{"compound": "UZrC2", "space_group": "R-3m", "system": "interstitial phosphorus", "method": "r2SCAN", "Δμ_tot of the cell upon incorporation of a single P atom [μ_B]": 0.24}
{"compound": "ScHf4N5", "space_group": "R-3m", "system": "interstitial P", "method": "r2SCAN", "Δμ_tot of the cell upon incorporation of a single P atom [μ_B]": 0.00}
{"compound": "Zr4CuN2", "space_group": "Cmcm", "system": "interstitial phosphorus", "method": "r2SCAN", "Δμ_tot of the cell upon incorporation of a single P atom [μ_B]": 0.00}
{"compound": "HfZrN2", "space_group": "R-3m", "system": "interstitial P", "method": "r2SCAN", "Δμ_tot of the cell upon incorporation of a single P atom [μ_B]": 0.00}
{"compound": "Ta2V3C4", "space_group": "C2/m", "system": "interstitial phosphorus", "method": "r2SCAN", "Δμ_tot of the cell upon incorporation of a single P atom [μ_B]": 0.00}
{"compound": "ScZr3N4", "space_group": "Pm-3m", "system": "interstitial phosphorus", "method": "r2SCAN", "Δμ_tot of the cell upon incorporation of a single P atom [μ_B]": 0.00}
{"compound": "Y2HfN3", "space_group": "Immm", "system": "interstitial phosphorus", "method": "r2SCAN", "Δμ_tot of the cell upon incorporation of a single P atom [μ_B]": 0.00}